Formula & Case & Theory & Remark & Lower bound on the base-10 logarithm of the uptake rate on Mo(110) relative to AlN at 250 °C & Upper limit of log10 of the uptake rate on Mo(110) over that on AlN at 250 °C \\
\hline
bare Mo(110) versus AlN(0001), with NH2 on three in four of the top Al atoms and NH3 on the rest & initial uptake of MoO2Cl2 after the inhibitor butylphosphonic acid (100 Pa; a layer with a one-molecule gap in each cell wherever it stays), precursor at 10 Pa & transition-state theory on optB88-vdW//r²SCAN+rVV10 (no better than guessing on published processes) & r2SCAN+rVV10 missed its lab check on sticking probabilities; first steps on ideal surfaces, not a film's selectivity; the limits are for a further step that takes 1 s or no time; this approach missed its lab check on selectivity & -9.2 & -6.2 \\